1. PbSn [P63/mmc]: PBE density of states within about 0.2 eV of the Fermi level 0.540 states/eV per atom, mean Fermi velocity 9.468 10⁵ m/s
2. ordered Al2Se1.5Te1.5 [P2/m], -0.5% biaxial strain in the (001) plane: PBE+D3(BJ) density of states within about 0.2 eV of the Fermi level 0.180 states/eV per atom, energy relative to the unstrained cell 0.561 meV/atom, mean in-plane stress, positive in tension -0.662 GPa
3. delta′-NbN [P63/mmc]: PW91 density of states within about 0.2 eV of the Fermi level 0.205 states/eV per atom, mean Fermi velocity 4.478 10⁵ m/s, energy relative to the rocksalt structure -151.2 meV/atom
4. AlB2-type NbB2, -1% uniaxial strain along [0001]: rev-vdW-DF2 density of states within about 0.2 eV of the Fermi level 0.328 states/eV per atom, mean Fermi velocity 8.373 10⁵ m/s
5. NiCoSi4 [R-3m]: LDA density of states within about 0.2 eV of the Fermi level 0.173 states/eV per atom
6. Cu [Fm-3m]: PBEsol density of states within about 0.2 eV of the Fermi level 0.298 states/eV per atom, mean Fermi velocity 10.87 10⁵ m/s, shear modulus (Hill average) 61.57 GPa, Young's modulus (Hill average) 164.8 GPa, elastic constant C11 212.0 GPa, elastic constant C12 149.1 GPa; vs experiment: shear modulus 48.3 GPa (fcc), Young's modulus 120 GPa (293 K, soft), C11 168.3 GPa (single crystal, 298 K), C12 122 GPa (fcc)
7. HgSiSb2 [R3m], on the lattice of PbSiSb2: PBE+D3(BJ) density of states within about 0.2 eV of the Fermi level 0.792 states/eV per atom, mean Fermi velocity 3.769 10⁵ m/s
8. YRe2SiC [Cmcm], +1.5% uniaxial strain along [100], other dimensions held: PBEsol density of states within about 0.2 eV of the Fermi level 0.438 states/eV per atom, energy relative to the unstrained cell 2.497 meV/atom, uniaxial stress, positive in tension 4.227 GPa
9. TaVN2 [P-6m2], +1% biaxial strain in the (0001) plane: LDA density of states within about 0.2 eV of the Fermi level 0.128 states/eV per atom
10. A15 V3Sn [Pm-3n]: PBE density of states within about 0.2 eV of the Fermi level 1.492 states/eV per atom
11. TaV3N4 [Pmm2], on the lattice of TaNb3N4: PBEsol (remark: doubtful) density of states within about 0.2 eV of the Fermi level 0.136 states/eV per atom
12. ordered W0.5Mo0.5O3 [P4/mmm], at 10 GPa: PBEsol (remark: doubtful) density of states within about 0.2 eV of the Fermi level 0.081 states/eV per atom